crystal	symmetry	functional	result
Ca2Pt4Ge3Si	No. 115	r2SCAN meta-GGA	avg. Bader charge (Ca) 1.45 e; avg. Bader charge (Pt) -1.21 e; avg. Bader charge (Ge) 0.36 e; avg. Bader charge (Si) 0.85 e
Co2ZnC	No. 166	r2SCAN meta-GGA	avg. Bader charge (Co) 0.40 e; avg. Bader charge (Zn) 0.12 e; avg. Bader charge (C) -0.92 e
Hf3FePt12	No. 123	r2SCAN meta-GGA	avg. Bader charge (Hf) 2.00 e; avg. Bader charge (Fe) 1.05 e; avg. Bader charge (Pt) -0.59 e
TlAuPaTe4	No. 11	r2SCAN+rVV10	avg. Bader charge (Tl) 0.53 e; avg. Bader charge (Au) -0.39 e; avg. Bader charge (Pa) 1.86 e; avg. Bader charge (Te) -0.50 e
Cs2VBr4F2	No. 12	r2SCAN+U+rVV10	avg. Bader charge (Cs) 0.87 e; avg. Bader charge (V) 2.04 e; avg. Bader charge (Br) -0.61 e; avg. Bader charge (F) -0.66 e
Ni8IrPt2	No. 2	r2SCAN meta-GGA	avg. Bader charge (Ni) 0.21 e; avg. Bader charge (Ir) -0.42 e; avg. Bader charge (Pt) -0.62 e
RbCeCl4	No. 62	r2SCAN+U	avg. Bader charge (Rb) 0.87 e; avg. Bader charge (Ce) 2.14 e; avg. Bader charge (Cl) -0.75 e
C11H15N5O3	No. 2	r2SCAN+rVV10	avg. Bader charge (C) 0.66 e; avg. Bader charge (H) 0.21 e; avg. Bader charge (O) -1.27 e; avg. Bader charge (N) -1.32 e
La6SnGe	P4/mmm	r2SCAN meta-GGA	avg. Bader charge (La) 0.61 e; avg. Bader charge (Sn) -1.84 e; avg. Bader charge (Ge) -1.84 e
Rb3Mg2I2Br5	No. 139	r2SCAN+rVV10	avg. Bader charge (Rb) 0.85 e; avg. Bader charge (Mg) 1.72 e; avg. Bader charge (I) -0.82 e; avg. Bader charge (Br) -0.87 e
SrAg4Si2	No. 65	r2SCAN meta-GGA	avg. Bader charge (Sr) 1.40 e; avg. Bader charge (Ag) -0.22 e; avg. Bader charge (Si) -0.26 e
Na3Ho2ErS6	C2/m	r2SCAN meta-GGA	avg. Bader charge (Na) 0.87 e; avg. Bader charge (Ho) 1.97 e; avg. Bader charge (Er) 1.97 e; avg. Bader charge (S) -1.42 e
Mn2ScSe3	No. 12	r2SCAN meta-GGA	avg. Bader charge (Mn) 1.08 e; avg. Bader charge (Sc) 1.63 e; avg. Bader charge (Se) -1.26 e
Ba4La4Cu4O9(BO3)3	No. 25	r2SCAN+U	avg. Bader charge (Ba) 1.58 e; avg. Bader charge (La) 2.14 e; avg. Bader charge (Cu) 0.98 e; avg. Bader charge (B) 2.39 e; avg. Bader charge (O) -1.44 e
Mn3Pt12Si	P4/mmm	r2SCAN meta-GGA	avg. Bader charge (Mn) 1.12 e; avg. Bader charge (Pt) -0.37 e; avg. Bader charge (Si) 1.01 e
NaTlIn2Br8	No. 155	r2SCAN+rVV10	avg. Bader charge (Na) 0.89 e; avg. Bader charge (Tl) 0.79 e; avg. Bader charge (In) 1.45 e; avg. Bader charge (Br) -0.57 e
KV10S16	No. 13	r2SCAN meta-GGA	avg. Bader charge (K) 0.86 e; avg. Bader charge (V) 1.51 e; avg. Bader charge (S) -1.00 e
FePt	I41/amd	r2SCAN meta-GGA	avg. Bader charge (Fe) 0.77 e; avg. Bader charge (Pt) -0.77 e
diaboleite (Pb2Cu(OH)4Cl2)	-	r2SCAN+U+rVV10	avg. Bader charge (Pb) 1.42 e; avg. Bader charge (Cu) 1.22 e; avg. Bader charge (O) -1.22 e; avg. Bader charge (H) 0.58 e; avg. Bader charge (Cl) -0.75 e
Pb9(ClO4)2F16	No. 148	r2SCAN+rVV10	avg. Bader charge (Pb) 1.61 e; avg. Bader charge (Cl) 3.30 e; avg. Bader charge (O) -1.05 e; avg. Bader charge (F) -0.79 e
LiHoGe	No. 189	r2SCAN meta-GGA	avg. Bader charge (Li) 0.84 e; avg. Bader charge (Ho) 1.49 e; avg. Bader charge (Ge) -2.33 e
Sr2PdAl7	No. 115	r2SCAN meta-GGA	avg. Bader charge (Sr) 1.33 e; avg. Bader charge (Pd) -1.79 e; avg. Bader charge (Al) -0.12 e
Gd2AlGe2	No. 15	r2SCAN meta-GGA	avg. Bader charge (Gd) 1.36 e; avg. Bader charge (Al) 0.62 e; avg. Bader charge (Ge) -1.68 e
La2CuGa	No. 59	r2SCAN meta-GGA	avg. Bader charge (La) 1.12 e; avg. Bader charge (Cu) -0.97 e; avg. Bader charge (Ga) -1.27 e
Nb3V3Pt2	No. 155	r2SCAN meta-GGA	avg. Bader charge (Nb) 0.71 e; avg. Bader charge (V) 0.76 e; avg. Bader charge (Pt) -2.20 e
PtIrS4	No. 12	r2SCAN+rVV10	avg. Bader charge (Pt) 0.50 e; avg. Bader charge (Ir) 0.62 e; avg. Bader charge (S) -0.28 e
MgRh4Zn2In	No. 123	r2SCAN meta-GGA	avg. Bader charge (Mg) 1.60 e; avg. Bader charge (Rh) -0.77 e; avg. Bader charge (Zn) 0.39 e; avg. Bader charge (In) 0.71 e
Fr2RbEuCl6	R-3m	r2SCAN+rVV10	avg. Bader charge (Fr) 0.90 e; avg. Bader charge (Rb) 0.85 e; avg. Bader charge (Eu) 2.00 e; avg. Bader charge (Cl) -0.78 e
Sc5CBi2Sb	P4/mmm	r2SCAN meta-GGA	avg. Bader charge (Sc) 1.52 e; avg. Bader charge (C) -2.30 e; avg. Bader charge (Bi) -1.77 e; avg. Bader charge (Sb) -1.77 e
AgS3Br	No. 2	r2SCAN+rVV10	avg. Bader charge (Ag) 0.44 e; avg. Bader charge (S) 0.00 e; avg. Bader charge (Br) -0.43 e
K2GeSe3	No. 2	r2SCAN+rVV10	avg. Bader charge (K) 0.82 e; avg. Bader charge (Ge) 1.03 e; avg. Bader charge (Se) -0.89 e
Sr3In2N4	No. 15	r2SCAN meta-GGA	avg. Bader charge (Sr) 1.46 e; avg. Bader charge (In) 1.27 e; avg. Bader charge (N) -1.73 e